DFT results

Formula & Space group & Case & Method & Remark & Result \\
\hline
Tl$_{3}$CdBi & P2$_{1}$/m & - & rMS-RPBEl & - & DOS within ~0.4 eV of E$_{F}$ 0.431 states/eV per atom \\
MnFe$_{2}$Ni$_{2}$ & R$\bar{3}$m & Cu-on-Fe substitution ($\mathrm{Cu_{Fe}}$), 1 in 14 & SevenNet-l3i5 (machine-learned potential) & - & energy of substitution 0.6 eV \\
Au$_{5}$Ag$_{4}$Ge & P4/mmm & (101)-oriented surface, 5.7 Å film & r²SCAN & - & DOS within ~0.2 eV of E$_{F}$ 0.262 states/eV per atom \\
Zr3IrRhAuZn3 & P3 & neutral Zn vacancy, 27-atom cell, from the pure elements & GGA-PBEsol & - & E$_{form}$ 1.8 eV \\
Mn2Pd4InSn & R-3m & neutral In vacancy, 32-atom cell & SCAN+rVV10 & - & DOS within ~0.4 eV of E$_{F}$ 0.421 states/eV per atom; spin polarization near the Fermi level -9.03 %; highest spin moment of any atom 4.194 μ_B \\
Ta$_{7}$Mo & P$\bar{1}$ & - & r²SCAN & - & DOS within ~0.4 eV of E$_{F}$ 1.156 states/eV per atom \\
Pb$_{8}$S$_{2}$TeSe$_{5}$ & I4/mmm & - & r²SCAN & - & formation enthalpy -0.6 eV per atom \\
CaZn$_{4}$Al$_{2}$ & I4/mmm & - & HSE & doubtful: it includes the strain energy of another functional's geometry & formation enthalpy -0.1 eV per atom \\